Calculated properties

Formula, Case, Method, Shortest bond length from Ti to Cl [Å], Longest bond length from Ti to Cl [Å], Bond length from Ti to hydroxide [Å], Shortest bond length from Ti to water [Å], Longest bond length from Ti to water [Å]
[TiCl2(OH)(H2O)3] species in an aqueous medium, "octahedral coordination, spin doublet", B3LYP-D4/C-PCM with no outer waters, 2.432, 2.445, 1.842, 2.147, 2.255